rhombohedral CN3Zr4 in R-3m, rhombohedral by time-dependent r²SCAN → main peak position of the TDDFT energy-loss function 22.0 eV
tetragonal AsMgPt5 in P4/mmm, tetragonal by time-dependent r²SCAN → main peak position of the TDDFT energy-loss function 27.1 eV
monoclinic O5Ru2 in C2/c, monoclinic by time-dependent r²SCAN → main peak position of the TDDFT energy-loss function 30.1 eV
tetragonal Al3CuGd in I4mm, tetragonal by time-dependent r²SCAN → main peak position of the TDDFT energy-loss function 15.0 eV
URuSb2 in P4/nmm by time-dependent r²SCAN → main peak position of the TDDFT energy-loss function 17.3 eV
orthorhombic Eu2NaS3 in Immm, orthorhombic by time-dependent r²SCAN → main peak position of the TDDFT energy-loss function 16.1 eV
HfPt5P in P4/mmm by time-dependent LDA → main peak position of the TDDFT energy-loss function 27.0 eV
cubic AlMnRu2 in Fm-3m, cubic by time-dependent r²SCAN → main peak position of the TDDFT energy-loss function 26.7 eV